* monoclinic HfO2 (P21/c), F_i-C_O associate, charge 0, spin 1/2, on the O site with 3 Hf at a mean 2.08 Å, about C1 symmetry, nucleus: Hf with 7 O at 2.04 to 2.22 Å, 3.29 Å from the atom with the most spin: DD-PBE0 on HSE06 geometries (remark: a lower, rearranged state exists) atomic spin population (Voronoi partitioning) 0.012 electrons
* 4H-SiC, In_Si, 4H polytype, charge 0, spin 1/2, on the hexagonal site of Si, about C1 symmetry, nucleus: Si with 4 C at 1.86 to 1.89 Å, 5.01 Å from the atom with the most spin: r2SCAN on HSE06 geometries atomic spin population (Voronoi partitioning) 0.009 electrons
* diamond cubic Si (Fd-3m), As on Si's site next to Zn on Si's site, charge 0, spin 1/2, about Cs symmetry, nucleus: Si with 4 Si at 2.35 to 2.36 Å, 3.81 Å from the atom with the most spin, mean of 2 alike, the higher in isotropic coupling's size of 2 such: DD-PBE0 on HSE06 geometries atomic spin population (Voronoi partitioning) 0.017 electrons
* quartz (SiO2) (P3221), F_i-Ge_Si associate, charge 0, spin 1/2, about C1 symmetry, nucleus: Si with 4 O at 1.60 to 1.67 Å, 1.67 Å from the atom with the most spin: DD-PBE0 on HSE06 geometries (remark: HSE06, which gave the structure, may spread the hole too far) atomic spin population (Voronoi partitioning) -0.006 electrons
* beta-Si3N4, As_N, charge -3, spin 1/2, on the N site with 3 Si at a mean 1.74 Å, about C1 symmetry, nucleus: Si with 4 N at 1.71 to 1.75 Å, 5.29 Å from the atom with the most spin: DD-PBE0 on HSE06 geometries (remark: this charge is never the stable one) atomic spin population (Voronoi partitioning) 0.004 electrons